Relaxed structures from a DFT study of Ar at the Σ5 (310)[001] symmetric tilt grain boundary in fcc Cu

They can include metastable forms and reference structures, such as a clean host or a free molecule. Learned potentials proposed many of the starting structures, and made any amorphous part.

A slab (ArCu160), relaxed in r2SCAN with the first 24 atoms held:
161
Lattice="7.1513 5.6536 0 -7.1513 5.6536 0 0 0 35.08" pbc="T T F"
Cu -0.896 1.426 16.55
Cu -4.472 7.081 16.55
Cu -0.896 7.08 16.55
Cu 2.679 7.08 16.55
Cu -2.684 3.153 16.962
Cu 0.891 3.153 16.962
Cu -2.684 8.807 16.962
Cu 0.891 8.807 16.962
Cu 0.891 0.918 18.105
Cu -4.472 4.739 18.09
Cu -0.896 4.739 18.09
Cu 2.679 4.74 18.09
Cu -2.684 6.572 18.105
Cu 0.891 6.572 18.105
Cu 4.467 6.572 18.105
Cu -0.896 10.393 18.09
Cu -2.684 3.146 19.253
Cu 0.891 3.147 19.253
Cu -2.684 8.8 19.253
Cu 0.891 8.8 19.253
Cu -0.896 1.416 19.671
Cu -4.472 7.071 19.671
Cu -0.896 7.07 19.671
Cu 2.679 7.07 19.671
Cu -4.465 4.873 6.497
Cu -0.889 4.873 6.498
Cu 2.686 4.873 6.498
Cu -0.889 10.527 6.498
Cu 0.899 0.873 7.001
Cu -2.677 6.527 7.001
Cu 0.899 6.527 7.001
Cu 4.474 6.527 7.001
Cu -0.889 2.56 7.477
Cu 2.686 2.56 7.477
Cu -0.889 8.213 7.477
Cu 2.686 8.213 7.477
Cu -2.677 4.226 8.012
Cu 0.899 4.226 8.012
Cu 4.474 4.226 8.012
Cu 0.899 9.88 8.013
Cu -4.466 5.981 8.636
Cu -0.89 5.981 8.636
Cu 2.686 5.981 8.636
Cu 6.261 5.981 8.636
Cu 0.897 2.027 9.193
Cu -2.679 7.681 9.193
Cu 0.897 7.681 9.193
Cu 4.473 7.681 9.193
Cu -4.467 3.709 9.751
Cu -0.891 3.709 9.751
Cu 2.684 3.709 9.751
Cu -0.891 9.363 9.751
Cu -6.255 5.392 10.312
Cu -2.679 5.392 10.312
Cu 0.896 5.392 10.312
Cu 4.472 5.392 10.312
Cu -0.891 1.436 10.884
Cu -4.467 7.089 10.884
Cu -0.891 7.089 10.884
Cu 2.684 7.089 10.884
Cu -2.68 3.132 11.454
Cu 0.896 3.132 11.454
Cu -2.68 8.786 11.454
Cu 0.896 8.786 11.454
Cu -4.468 4.827 12.018
Cu -0.892 4.827 12.018
Cu 2.684 4.827 12.018
Cu -0.892 10.48 12.018
Cu 0.895 0.862 12.579
Cu -2.68 6.516 12.579
Cu 0.895 6.515 12.579
Cu 4.471 6.516 12.579
Cu -0.893 2.562 13.145
Cu 2.683 2.562 13.145
Cu -0.893 8.215 13.145
Cu 2.682 8.215 13.145
Cu -2.682 4.261 13.719
Cu 0.893 4.261 13.719
Cu 4.469 4.26 13.718
Cu 0.893 9.914 13.718
Cu -4.471 5.954 14.285
Cu -0.895 5.954 14.285
Cu 2.68 5.954 14.285
Cu 6.256 5.954 14.285
Cu 0.892 1.977 14.824
Cu -2.683 7.63 14.825
Cu 0.892 7.63 14.825
Cu 4.468 7.63 14.825
Cu -4.472 3.717 15.404
Cu -0.896 3.718 15.404
Cu 2.68 3.718 15.404
Cu -0.896 9.371 15.403
Cu -6.259 5.379 16.005
Cu -2.684 5.379 16.006
Cu 0.892 5.379 16.006
Cu 4.468 5.379 16.006
Cu -6.26 5.373 20.199
Cu -2.685 5.373 20.199
Cu 0.891 5.373 20.199
Cu 4.467 5.373 20.199
Cu -4.472 3.713 20.801
Cu -0.897 3.713 20.802
Cu 2.679 3.713 20.801
Cu -0.896 9.366 20.802
Cu 0.892 1.97 21.393
Cu -2.683 7.623 21.392
Cu 0.892 7.623 21.392
Cu 4.468 7.623 21.393
Cu -4.47 5.944 21.931
Cu -0.894 5.944 21.932
Cu 2.682 5.944 21.932
Cu 6.257 5.944 21.931
Cu -2.682 4.255 22.487
Cu 0.894 4.255 22.487
Cu 4.47 4.255 22.488
Cu 0.894 9.909 22.488
Cu -0.894 2.56 23.066
Cu 2.682 2.56 23.066
Cu -0.894 8.213 23.066
Cu 2.682 8.214 23.066
Cu 0.894 0.859 23.636
Cu -2.682 6.513 23.636
Cu 0.893 6.513 23.636
Cu 4.469 6.513 23.636
Cu -4.47 4.822 24.195
Cu -0.894 4.82 24.198
Cu 2.681 4.822 24.195
Cu -0.894 10.476 24.195
Cu -2.682 3.127 24.761
Cu 0.893 3.127 24.761
Cu -2.682 8.78 24.762
Cu 0.894 8.78 24.762
Cu -0.893 1.441 25.331
Cu -4.469 7.095 25.332
Cu -0.893 7.093 25.332
Cu 2.683 7.095 25.332
Cu -6.257 5.412 25.891
Cu -2.681 5.411 25.891
Cu 0.894 5.412 25.891
Cu 4.47 5.412 25.891
Cu -4.468 3.712 26.441
Cu -0.892 3.709 26.447
Cu 2.684 3.712 26.441
Cu -0.892 9.365 26.44
Cu 0.895 1.958 27.066
Cu -2.678 7.61 27.066
Cu 0.896 7.61 27.066
Cu 4.474 7.612 27.067
Cu -4.469 5.945 27.606
Cu -0.892 5.943 27.607
Cu 2.685 5.945 27.606
Cu 6.259 5.944 27.602
Cu -2.681 4.258 28.078
Cu 0.899 4.258 28.078
Cu 4.473 4.256 28.078
Cu 0.896 9.91 28.078
Cu -0.891 2.605 28.589
Cu 2.685 2.604 28.578
Cu -0.891 8.257 28.579
Cu 2.683 8.258 28.578
Ar -0.915 1.964 31.551

A slab (ArCu159), relaxed in r2SCAN with the first 24 atoms held:
160
Lattice="7.1513 5.6536 0 -7.1513 5.6536 0 0 0 35.08" pbc="T T F"
Cu -0.896 1.426 16.55
Cu -4.472 7.081 16.55
Cu -0.896 7.08 16.55
Cu 2.679 7.08 16.55
Cu -2.684 3.153 16.962
Cu 0.891 3.153 16.962
Cu -2.684 8.807 16.962
Cu 0.891 8.807 16.962
Cu 0.891 0.918 18.105
Cu -4.472 4.739 18.09
Cu -0.896 4.739 18.09
Cu 2.679 4.74 18.09
Cu -2.684 6.572 18.105
Cu 0.891 6.572 18.105
Cu 4.467 6.572 18.105
Cu -0.896 10.393 18.09
Cu -2.684 3.146 19.253
Cu 0.891 3.147 19.253
Cu -2.684 8.8 19.253
Cu 0.891 8.8 19.253
Cu -0.896 1.416 19.671
Cu -4.472 7.071 19.671
Cu -0.896 7.07 19.671
Cu 2.679 7.07 19.671
Ar -2.69 7.039 4.08
Cu -4.473 4.849 6.525
Cu -0.884 4.85 6.526
Cu 2.69 4.867 6.513
Cu -0.895 10.52 6.512
Cu 0.897 0.864 7.021
Cu 0.898 6.518 7.022
Cu 4.473 6.521 7.006
Cu -0.903 2.559 7.484
Cu 2.676 2.558 7.509
Cu -0.883 8.212 7.509
Cu 2.698 8.212 7.484
Cu -2.679 4.249 8.033
Cu 0.892 4.23 8.023
Cu 4.473 4.224 8.028
Cu 0.903 9.884 8.023
Cu -4.434 5.985 8.621
Cu -0.924 5.986 8.623
Cu 2.691 5.983 8.648
Cu 6.254 5.983 8.648
Cu 0.9 2.02 9.197
Cu -2.679 7.655 9.16
Cu 0.894 7.675 9.197
Cu 4.473 7.679 9.201
Cu 2.689 3.706 9.748
Cu -0.897 9.359 9.748
Cu -4.468 3.711 9.755
Cu -0.891 3.712 9.755
Cu -6.256 5.389 10.315
Cu -2.681 5.395 10.312
Cu 0.896 5.391 10.315
Cu 4.472 5.394 10.327
Cu -0.89 1.439 10.888
Cu -4.463 7.085 10.879
Cu -0.897 7.086 10.881
Cu 2.682 7.092 10.888
Cu -2.681 8.782 11.447
Cu -2.68 3.135 11.456
Cu 0.899 3.132 11.452
Cu 0.891 8.785 11.452
Cu -4.469 4.827 12.019
Cu -0.892 4.827 12.019
Cu 2.684 4.825 12.018
Cu -0.893 10.478 12.019
Cu 0.895 0.863 12.578
Cu -2.681 6.513 12.581
Cu 0.895 6.515 12.577
Cu 4.47 6.519 12.582
Cu -0.892 2.563 13.146
Cu 2.685 2.561 13.141
Cu -0.895 8.214 13.141
Cu 2.681 8.217 13.147
Cu -2.682 4.259 13.72
Cu 0.894 4.26 13.718
Cu 4.469 4.26 13.718
Cu 0.893 9.914 13.718
Cu -4.472 5.953 14.285
Cu -0.894 5.954 14.285
Cu 2.68 5.954 14.285
Cu 6.256 5.953 14.284
Cu 0.893 1.977 14.824
Cu -2.684 7.63 14.825
Cu 0.891 7.631 14.824
Cu 4.468 7.63 14.826
Cu -4.472 3.718 15.406
Cu -0.896 3.718 15.406
Cu 2.679 3.717 15.404
Cu -0.896 9.37 15.403
Cu -6.26 5.379 16.005
Cu -2.684 5.38 16.005
Cu 0.893 5.379 16.005
Cu 4.468 5.378 16.006
Cu -6.26 5.373 20.2
Cu -2.685 5.373 20.2
Cu 0.891 5.373 20.2
Cu 4.466 5.373 20.199
Cu -4.472 3.713 20.801
Cu -0.897 3.714 20.801
Cu 2.679 3.713 20.801
Cu -0.897 9.367 20.802
Cu 0.892 1.97 21.392
Cu -2.683 7.624 21.392
Cu 0.892 7.623 21.393
Cu 4.468 7.624 21.393
Cu -4.47 5.945 21.932
Cu -0.894 5.945 21.932
Cu 2.681 5.945 21.932
Cu 6.257 5.945 21.932
Cu -2.682 4.256 22.488
Cu 0.894 4.255 22.488
Cu 4.469 4.256 22.488
Cu 0.894 9.909 22.488
Cu -0.894 2.561 23.066
Cu 2.682 2.56 23.066
Cu -0.894 8.214 23.066
Cu 2.682 8.214 23.066
Cu 0.893 0.86 23.636
Cu -2.683 6.513 23.636
Cu 0.893 6.513 23.637
Cu 4.469 6.513 23.637
Cu -4.471 4.822 24.196
Cu -0.895 4.822 24.196
Cu 2.681 4.822 24.196
Cu -0.895 10.476 24.195
Cu -2.682 3.127 24.762
Cu 0.893 3.127 24.762
Cu -2.682 8.781 24.762
Cu 0.893 8.781 24.762
Cu -0.894 1.441 25.332
Cu -4.47 7.095 25.332
Cu -0.894 7.095 25.332
Cu 2.682 7.095 25.332
Cu -6.258 5.412 25.892
Cu -2.682 5.412 25.892
Cu 0.894 5.412 25.892
Cu 4.469 5.412 25.892
Cu -4.468 3.712 26.442
Cu -0.892 3.713 26.442
Cu 2.683 3.713 26.442
Cu -0.893 9.366 26.442
Cu 0.896 1.958 27.066
Cu -2.68 7.611 27.067
Cu 0.896 7.611 27.067
Cu 4.472 7.612 27.066
Cu -4.469 5.945 27.606
Cu -0.893 5.945 27.606
Cu 2.683 5.945 27.606
Cu 6.259 5.945 27.606
Cu -2.68 4.257 28.079
Cu 0.896 4.257 28.079
Cu 4.472 4.256 28.079
Cu 0.896 9.91 28.079
Cu -0.892 2.604 28.581
Cu 2.683 2.603 28.581
Cu -0.892 8.257 28.58
Cu 2.684 8.257 28.581

A slab (ArCu159), relaxed in r2SCAN with the first 24 atoms held:
160
Lattice="7.1513 5.6536 0 -7.1513 5.6536 0 0 0 35.08" pbc="T T F"
Cu -0.896 1.426 16.55
Cu -4.472 7.081 16.55
Cu -0.896 7.08 16.55
Cu 2.679 7.08 16.55
Cu -2.684 3.153 16.962
Cu 0.891 3.153 16.962
Cu -2.684 8.807 16.962
Cu 0.891 8.807 16.962
Cu 0.891 0.918 18.105
Cu -4.472 4.739 18.09
Cu -0.896 4.739 18.09
Cu 2.679 4.74 18.09
Cu -2.684 6.572 18.105
Cu 0.891 6.572 18.105
Cu 4.467 6.572 18.105
Cu -0.896 10.393 18.09
Cu -2.684 3.146 19.253
Cu 0.891 3.147 19.253
Cu -2.684 8.8 19.253
Cu 0.891 8.8 19.253
Cu -0.896 1.416 19.671
Cu -4.472 7.071 19.671
Cu -0.896 7.07 19.671
Cu 2.679 7.07 19.671
Cu -4.466 4.874 6.496
Cu -0.89 4.874 6.497
Cu 2.685 4.875 6.496
Cu -0.891 10.528 6.497
Cu 0.898 0.874 7
Cu -2.678 6.528 7
Cu 0.898 6.528 7
Cu 4.473 6.528 6.999
Cu -0.89 2.561 7.476
Cu 2.686 2.562 7.476
Cu -0.891 8.215 7.477
Cu 2.685 8.215 7.476
Cu -2.678 4.227 8.012
Cu 0.898 4.228 8.012
Cu 4.473 4.228 8.011
Cu 0.897 9.881 8.011
Cu -4.467 5.982 8.635
Cu -0.891 5.982 8.635
Cu 2.685 5.982 8.635
Cu 6.26 5.982 8.635
Cu 0.897 2.028 9.192
Cu -2.679 7.682 9.193
Cu 0.896 7.682 9.193
Cu 4.472 7.682 9.192
Cu -4.468 3.71 9.75
Cu -0.892 3.71 9.75
Cu 2.684 3.711 9.75
Cu -0.892 9.364 9.75
Cu -6.256 5.393 10.311
Cu -2.68 5.393 10.312
Cu 0.896 5.393 10.312
Cu 4.471 5.393 10.311
Cu -0.892 1.437 10.883
Cu -4.468 7.091 10.883
Cu -0.892 7.09 10.884
Cu 2.683 7.09 10.883
Cu -2.681 3.133 11.453
Cu 0.895 3.133 11.453
Cu -2.681 8.787 11.454
Cu 0.895 8.787 11.454
Cu -4.469 4.828 12.017
Cu -0.893 4.828 12.017
Cu 2.683 4.828 12.017
Cu -0.893 10.482 12.017
Cu 0.895 0.863 12.578
Cu -2.681 6.516 12.578
Cu 0.895 6.516 12.578
Cu 4.47 6.516 12.578
Cu -0.894 2.562 13.143
Cu 2.682 2.562 13.144
Cu -0.894 8.216 13.145
Cu 2.682 8.216 13.144
Cu -2.683 4.261 13.717
Cu 0.893 4.261 13.718
Cu 4.469 4.261 13.719
Cu 0.893 9.915 13.718
Cu -4.472 5.954 14.285
Cu -0.896 5.954 14.284
Cu 2.68 5.955 14.285
Cu 6.255 5.954 14.284
Cu 0.892 1.978 14.824
Cu -2.684 7.631 14.824
Cu 0.892 7.631 14.824
Cu 4.467 7.631 14.825
Cu -4.472 3.718 15.403
Cu -0.897 3.717 15.403
Cu 2.679 3.718 15.403
Cu -0.896 9.371 15.404
Cu -6.259 5.379 16.006
Cu -2.683 5.379 16.005
Cu 0.892 5.379 16.005
Cu 4.468 5.379 16.006
Cu -6.261 5.373 20.2
Cu -2.686 5.373 20.198
Cu 0.893 5.373 20.199
Cu 4.467 5.373 20.199
Cu -4.473 3.713 20.802
Cu -0.897 3.714 20.8
Cu 2.68 3.712 20.803
Cu -0.896 9.364 20.807
Cu 0.892 1.97 21.394
Cu -2.683 7.623 21.392
Cu 0.893 7.623 21.392
Cu 4.468 7.624 21.393
Cu -4.471 5.946 21.933
Cu -0.894 5.945 21.928
Cu 2.682 5.945 21.934
Cu 6.257 5.944 21.932
Cu -2.684 4.258 22.486
Cu 0.896 4.258 22.486
Cu 4.471 4.256 22.491
Cu 0.893 9.909 22.49
Cu -0.894 2.565 23.063
Cu 2.683 2.561 23.067
Cu -0.894 8.21 23.072
Cu 2.68 8.215 23.068
Cu 0.892 0.859 23.637
Cu -2.68 6.515 23.636
Cu 0.891 6.515 23.636
Cu 4.47 6.513 23.638
Cu -4.472 4.824 24.199
Cu -0.895 4.827 24.192
Cu 2.682 4.824 24.199
Cu -0.895 10.47 24.201
Cu -2.685 3.133 24.759
Cu 0.895 3.133 24.759
Cu -2.676 8.781 24.766
Cu 0.886 8.782 24.766
Cu -0.894 1.443 25.319
Cu -4.471 7.096 25.33
Cu -0.894 7.105 25.347
Cu 2.683 7.097 25.33
Cu -6.266 5.406 25.89
Cu -2.683 5.42 25.891
Cu 0.895 5.42 25.891
Cu 4.477 5.407 25.89
Cu -4.469 3.713 26.44
Cu -0.893 3.702 26.432
Cu 2.683 3.713 26.44
Cu -0.893 9.331 26.508
Cu 0.89 1.954 27.054
Cu -2.65 7.635 27.072
Cu 0.866 7.635 27.072
Cu 4.477 7.608 27.054
Cu -0.893 5.931 27.558
Cu 6.259 5.939 27.589
Cu -4.446 5.961 27.6
Cu 2.66 5.961 27.599
Cu -2.672 4.256 28.072
Cu 0.888 4.256 28.072
Cu 4.452 4.277 28.057
Cu 0.915 9.931 28.056
Cu -0.892 2.596 28.574
Cu 2.667 2.606 28.563
Cu 2.699 8.26 28.563
Ar -0.846 7.202 30.977

A slab (ArCu160), relaxed in r2SCAN with the first 24 atoms held:
161
Lattice="7.1513 5.6536 0 -7.1513 5.6536 0 0 0 35.08" pbc="T T F"
Cu -0.896 1.426 16.55
Cu -4.472 7.081 16.55
Cu -0.896 7.08 16.55
Cu 2.679 7.08 16.55
Cu -2.684 3.153 16.962
Cu 0.891 3.153 16.962
Cu -2.684 8.807 16.962
Cu 0.891 8.807 16.962
Cu 0.891 0.918 18.105
Cu -4.472 4.739 18.09
Cu -0.896 4.739 18.09
Cu 2.679 4.74 18.09
Cu -2.684 6.572 18.105
Cu 0.891 6.572 18.105
Cu 4.467 6.572 18.105
Cu -0.896 10.393 18.09
Cu -2.684 3.146 19.253
Cu 0.891 3.147 19.253
Cu -2.684 8.8 19.253
Cu 0.891 8.8 19.253
Cu -0.896 1.416 19.671
Cu -4.472 7.071 19.671
Cu -0.896 7.07 19.671
Cu 2.679 7.07 19.671
Cu -4.465 4.873 6.498
Cu -0.89 4.873 6.497
Cu 2.686 4.873 6.497
Cu -0.889 10.527 6.497
Cu 0.899 0.873 7.001
Cu -2.677 6.527 7.001
Cu 0.898 6.527 7.001
Cu 4.474 6.527 7.001
Cu -0.889 2.56 7.477
Cu 2.686 2.56 7.477
Cu -0.889 8.214 7.477
Cu 2.686 8.214 7.477
Cu -2.677 4.226 8.012
Cu 0.898 4.226 8.012
Cu 4.474 4.226 8.012
Cu 0.898 9.88 8.012
Cu -4.466 5.981 8.636
Cu -0.89 5.981 8.636
Cu 2.686 5.981 8.636
Cu 6.261 5.981 8.636
Cu 0.897 2.027 9.193
Cu -2.679 7.681 9.193
Cu 0.897 7.681 9.193
Cu 4.473 7.681 9.193
Cu -4.467 3.709 9.751
Cu -0.891 3.709 9.751
Cu 2.684 3.709 9.75
Cu -0.891 9.363 9.751
Cu -6.255 5.392 10.312
Cu -2.679 5.392 10.312
Cu 0.896 5.392 10.312
Cu 4.472 5.392 10.312
Cu -0.891 1.436 10.884
Cu -4.467 7.09 10.884
Cu -0.891 7.089 10.884
Cu 2.684 7.089 10.884
Cu -2.68 3.132 11.454
Cu 0.896 3.132 11.454
Cu -2.68 8.786 11.454
Cu 0.896 8.786 11.454
Cu -4.468 4.827 12.018
Cu -0.892 4.827 12.018
Cu 2.684 4.827 12.018
Cu -0.892 10.48 12.018
Cu 0.895 0.862 12.578
Cu -2.68 6.516 12.579
Cu 0.895 6.516 12.579
Cu 4.471 6.516 12.579
Cu -0.893 2.562 13.145
Cu 2.683 2.562 13.145
Cu -0.893 8.215 13.145
Cu 2.683 8.215 13.145
Cu -2.682 4.261 13.718
Cu 0.893 4.261 13.718
Cu 4.469 4.261 13.718
Cu 0.893 9.914 13.718
Cu -4.471 5.954 14.285
Cu -0.895 5.954 14.285
Cu 2.68 5.954 14.285
Cu 6.256 5.954 14.285
Cu 0.892 1.977 14.824
Cu -2.683 7.63 14.825
Cu 0.892 7.631 14.825
Cu 4.468 7.63 14.825
Cu -4.472 3.718 15.404
Cu -0.896 3.718 15.403
Cu 2.679 3.718 15.404
Cu -0.896 9.371 15.403
Cu -6.259 5.379 16.005
Cu -2.684 5.379 16.006
Cu 0.892 5.379 16.006
Cu 4.468 5.379 16.006
Cu -6.26 5.373 20.2
Cu -2.685 5.373 20.199
Cu 0.891 5.373 20.2
Cu 4.467 5.373 20.199
Cu -4.472 3.712 20.801
Cu -0.897 3.713 20.801
Cu 2.679 3.712 20.802
Cu -0.897 9.366 20.801
Cu 0.892 1.97 21.393
Cu -2.683 7.623 21.393
Cu 0.893 7.623 21.393
Cu 4.468 7.623 21.392
Cu -4.47 5.944 21.931
Cu -0.894 5.944 21.932
Cu 2.681 5.944 21.932
Cu 6.257 5.944 21.932
Cu -2.682 4.255 22.488
Cu 0.894 4.255 22.487
Cu 4.469 4.255 22.487
Cu 0.894 9.909 22.488
Cu -0.894 2.56 23.066
Cu 2.682 2.56 23.066
Cu -0.894 8.213 23.066
Cu 2.682 8.213 23.066
Cu 0.893 0.859 23.636
Cu -2.682 6.513 23.636
Cu 0.894 6.512 23.636
Cu 4.469 6.513 23.636
Cu -4.47 4.822 24.195
Cu -0.894 4.822 24.195
Cu 2.681 4.82 24.198
Cu -0.895 10.475 24.195
Cu -2.682 3.126 24.762
Cu 0.893 3.127 24.761
Cu -2.683 8.78 24.761
Cu 0.893 8.78 24.762
Cu -0.894 1.441 25.332
Cu -4.469 7.094 25.331
Cu -0.894 7.094 25.332
Cu 2.682 7.093 25.332
Cu -6.258 5.412 25.891
Cu -2.681 5.412 25.891
Cu 0.894 5.411 25.892
Cu 4.47 5.411 25.892
Cu -4.468 3.711 26.441
Cu -0.893 3.712 26.441
Cu 2.683 3.709 26.447
Cu -0.892 9.366 26.441
Cu 0.898 1.958 27.066
Cu -2.68 7.612 27.066
Cu 0.897 7.61 27.066
Cu 4.472 7.61 27.066
Cu -4.468 5.943 27.601
Cu -0.894 5.945 27.606
Cu 2.683 5.943 27.607
Cu 6.26 5.945 27.606
Cu -2.68 4.256 28.078
Cu 0.894 4.257 28.079
Cu 4.474 4.257 28.079
Cu 0.897 9.909 28.078
Cu -0.893 2.603 28.578
Cu 2.684 2.604 28.588
Cu -0.891 8.257 28.578
Cu 2.684 8.257 28.579
Ar -4.428 7.4 31.552

A slab (ArCu160), relaxed in r2SCAN with the first 24 atoms held:
161
Lattice="7.1513 5.6536 0 -7.1513 5.6536 0 0 0 35.08" pbc="T T F"
Cu -0.896 1.426 16.55
Cu -4.472 7.081 16.55
Cu -0.896 7.08 16.55
Cu 2.679 7.08 16.55
Cu -2.684 3.153 16.962
Cu 0.891 3.153 16.962
Cu -2.684 8.807 16.962
Cu 0.891 8.807 16.962
Cu 0.891 0.918 18.105
Cu -4.472 4.739 18.09
Cu -0.896 4.739 18.09
Cu 2.679 4.74 18.09
Cu -2.684 6.572 18.105
Cu 0.891 6.572 18.105
Cu 4.467 6.572 18.105
Cu -0.896 10.393 18.09
Cu -2.684 3.146 19.253
Cu 0.891 3.147 19.253
Cu -2.684 8.8 19.253
Cu 0.891 8.8 19.253
Cu -0.896 1.416 19.671
Cu -4.472 7.071 19.671
Cu -0.896 7.07 19.671
Cu 2.679 7.07 19.671
Cu -4.465 4.873 6.497
Cu -0.89 4.872 6.498
Cu 2.686 4.872 6.498
Cu -0.89 10.526 6.498
Cu 0.898 0.872 7.001
Cu -2.677 6.526 7.001
Cu 0.898 6.526 7.001
Cu 4.474 6.526 7.001
Cu -0.89 2.559 7.477
Cu 2.686 2.559 7.477
Cu -0.889 8.213 7.477
Cu 2.686 8.213 7.477
Cu -2.678 4.225 8.012
Cu 0.898 4.226 8.013
Cu 4.474 4.226 8.013
Cu 0.898 9.879 8.013
Cu -4.466 5.98 8.636
Cu -0.89 5.98 8.636
Cu 2.685 5.98 8.636
Cu 6.261 5.98 8.636
Cu 0.897 2.026 9.193
Cu -2.679 7.68 9.193
Cu 0.897 7.68 9.193
Cu 4.473 7.68 9.193
Cu -4.467 3.709 9.751
Cu -0.892 3.709 9.751
Cu 2.684 3.709 9.751
Cu -0.891 9.362 9.751
Cu -6.255 5.391 10.312
Cu -2.68 5.392 10.312
Cu 0.896 5.392 10.312
Cu 4.472 5.391 10.312
Cu -0.892 1.435 10.884
Cu -4.467 7.089 10.884
Cu -0.892 7.089 10.884
Cu 2.684 7.089 10.884
Cu -2.68 3.131 11.454
Cu 0.896 3.131 11.454
Cu -2.68 8.785 11.454
Cu 0.896 8.785 11.454
Cu -4.468 4.826 12.018
Cu -0.892 4.826 12.018
Cu 2.683 4.826 12.018
Cu -0.892 10.48 12.018
Cu 0.895 0.861 12.579
Cu -2.681 6.515 12.579
Cu 0.895 6.515 12.579
Cu 4.471 6.515 12.579
Cu -0.893 2.561 13.145
Cu 2.683 2.561 13.145
Cu -0.893 8.215 13.145
Cu 2.682 8.215 13.145
Cu -2.682 4.26 13.719
Cu 0.893 4.26 13.718
Cu 4.469 4.26 13.718
Cu 0.893 9.914 13.718
Cu -4.471 5.954 14.285
Cu -0.896 5.954 14.285
Cu 2.68 5.954 14.285
Cu 6.256 5.954 14.285
Cu 0.892 1.977 14.824
Cu -2.683 7.63 14.825
Cu 0.892 7.63 14.825
Cu 4.468 7.63 14.825
Cu -4.472 3.717 15.404
Cu -0.896 3.717 15.403
Cu 2.679 3.717 15.404
Cu -0.896 9.371 15.403
Cu -6.259 5.379 16.005
Cu -2.684 5.379 16.006
Cu 0.892 5.379 16.006
Cu 4.468 5.379 16.006
Cu -6.26 5.373 20.2
Cu -2.685 5.373 20.199
Cu 0.891 5.373 20.199
Cu 4.467 5.373 20.199
Cu -4.472 3.713 20.801
Cu -0.897 3.712 20.802
Cu 2.679 3.713 20.801
Cu -0.896 9.366 20.802
Cu 0.892 1.97 21.393
Cu -2.683 7.623 21.392
Cu 0.892 7.623 21.392
Cu 4.468 7.623 21.393
Cu -4.47 5.944 21.931
Cu -0.894 5.944 21.932
Cu 2.682 5.944 21.932
Cu 6.257 5.944 21.931
Cu -2.682 4.255 22.487
Cu 0.894 4.255 22.487
Cu 4.47 4.255 22.488
Cu 0.894 9.909 22.488
Cu -0.894 2.56 23.066
Cu 2.682 2.56 23.066
Cu -0.894 8.213 23.066
Cu 2.682 8.213 23.066
Cu 0.894 0.859 23.636
Cu -2.682 6.513 23.636
Cu 0.894 6.513 23.636
Cu 4.469 6.513 23.636
Cu -4.47 4.821 24.195
Cu -0.894 4.82 24.197
Cu 2.681 4.822 24.195
Cu -0.894 10.475 24.195
Cu -2.682 3.127 24.761
Cu 0.893 3.127 24.761
Cu -2.682 8.78 24.762
Cu 0.894 8.78 24.762
Cu -0.894 1.441 25.331
Cu -4.469 7.094 25.331
Cu -0.893 7.093 25.332
Cu 2.682 7.094 25.332
Cu -6.257 5.412 25.891
Cu -2.682 5.411 25.891
Cu 0.894 5.411 25.891
Cu 4.469 5.412 25.891
Cu -4.468 3.712 26.441
Cu -0.892 3.709 26.447
Cu 2.684 3.712 26.441
Cu -0.892 9.365 26.441
Cu 0.895 1.958 27.066
Cu -2.679 7.61 27.066
Cu 0.896 7.61 27.066
Cu 4.474 7.612 27.066
Cu -4.469 5.945 27.606
Cu -0.892 5.943 27.607
Cu 2.685 5.945 27.606
Cu 6.259 5.943 27.602
Cu -2.681 4.257 28.079
Cu 0.899 4.257 28.078
Cu 4.473 4.256 28.078
Cu 0.896 9.909 28.078
Cu -0.892 2.605 28.588
Cu 2.685 2.603 28.578
Cu -0.892 8.257 28.579
Cu 2.683 8.257 28.579
Ar -0.801 1.751 31.538
